Simulation summary

Task: estimate the r²SCAN result for a substitutional copper atom (Cu_{Ag}) in hcp Ag (1 out of 36).
Answer: substitution energy 0.4 eV

Q: What does SG4 give for germanium replacing silicon (Ge_{Si}) in CaLa2Si2 in No. 127 (1 out of 12)?
A: The substitution energy is -0.3 eV.

Task: estimate the r2SCAN+D3(BJ)-ATM result for S substituting for C in rock-salt TaC in Fm-3m (1 in 27) (remark: doubtful: it includes the strain energy of another functional's geometry).
Answer: substitution energy 1.3 eV

Q: What does r²SCAN give for bismuth replacing sulfur (Bi_{S}) (site 3 of 3) in Cu2SnS3 in No. 9 (1 out of 18)?
A: The substitution energy is 2.3 eV.

Q: What does r²SCAN give for calcium replacing indium (Ca_{In}) in delafossite CuInO2 (1 out of 7)?
A: The substitution energy is -2.5 eV.

Q: What does PET-OMat-S (machine-learned potential) give for arsenic replacing silicon (As_{Si}) (6-fold site) in TiTaSi in No. 157 (1 out of 9)?
A: The substitution energy is -0.1 eV.

Task: estimate the optB88-vdW result for Bi substituting for Ge in GeSi11 in C222 (1 in 4) (remark: doubtful: it includes the strain energy of another functional's geometry).
Answer: substitution energy 1.8 eV

Task: estimate the PBEsol result for tantalum replacing scandium (Ta_{Sc}) in Sc2Pd4ZnIn in No. 166 (1 out of 8).
Answer: substitution energy 1.8 eV

Task: estimate the HSE06 result for selenium replacing silicon (Se_{Si}) in wurtzite SiC (1 out of 18) (remark: doubtful: it includes the strain energy of another functional's geometry).
Answer: substitution energy 6.9 eV

Task: estimate the HSE06 result for lithium replacing germanium (Li_{Ge}) in GeSb2Te4 in No. 160 (1 out of 4) (remark: doubtful: it includes the strain energy of another functional's geometry).
Answer: substitution energy -1.1 eV

Q: What does r2SCAN+SOC give for Cd substituting for Ag (site 3 of 6) in Ag2Cu in P3m1 (1 in 24)?
A: The substitution energy is -0.2 eV.

Task: estimate the r²SCAN result for copper replacing silver (Cu_{Ag}) in Pd5Au2Ag in No. 55 (1 out of 4).
Answer: substitution energy 0.0 eV

Q: What does LDA give for iron replacing tin (Fe_{Sn}) in Au5Sn in No. 155 (1 out of 4) (remark: doubtful: it includes the strain energy of another functional's geometry)?
A: The substitution energy is 1.4 eV.

Q: What does MS0 give for Bi substituting for Se in Cu2CdSnS2Se2 in Fmm2 (1 in 8) (remark: doubtful: it includes the strain energy of another functional's geometry)?
A: The substitution energy is 1.7 eV.

Task: estimate the AM05 result for tellurium replacing sulfur (Te_{S}) in BeZnS2 in No. 115 (1 out of 16) (remark: doubtful: it includes the strain energy of another functional's geometry).
Answer: substitution energy 1.6 eV

Task: estimate the optB88-vdW result for Si substituting for Ga (next to 1 Au and 4 Te) in AuGaTe2 in P1 (1 in 8) (remark: doubtful: it includes the strain energy of another functional's geometry).
Answer: substitution energy 1.3 eV

Task: estimate the MACE-MPA-0 (machine-learned potential) result for gold replacing rhodium (Au_{Rh}) (site 1 of 3) in Sr2Rh4CuSb3 in No. 21 (1 out of 12).
Answer: substitution energy 0.6 eV

Q: What does PET-OMat-S+D3(BJ) (machine-learned potential) give for gold replacing sulfur (Au_{S}) (site 1 of 3) in HfS3 in No. 11 (1 out of 24)?
A: The substitution energy is 1.4 eV.

Task: estimate the MACE-MPA-0+D3(BJ) (machine-learned potential) result for Mg substituting for Li in LiB6C in Amm2 (1 in 8).
Answer: substitution energy 0.4 eV

Q: What does PET-OMat-S (machine-learned potential) give for a substitutional zirconium atom (Zr_{W}) in bcc W (1 out of 32)?
A: The substitution energy is 0.0 eV.

Q: What does rev-vdW-DF2 give for Br substituting for S in 2H-SnS2 in P-3m1 (1 in 18)?
A: The substitution energy is -0.1 eV.

Task: estimate the r²SCAN result for Sb substituting for Si (6-fold site) in Zr2Ni12Si7 in P-3 (1 in 14).
Answer: substitution energy 1.1 eV

Q: What does PBEsol give for indium replacing aluminum (In_{Al}) (site 1 of 3) in MgAl6HfN8 in No. 12 (1 out of 12)?
A: The substitution energy is 4.5 eV.

Task: estimate the mBEEF result for Cl substituting for B in AlB2-type ScB2 in P6/mmm (1 in 16) (remark: doubtful: it includes the strain energy of another functional's geometry).
Answer: substitution energy 3.2 eV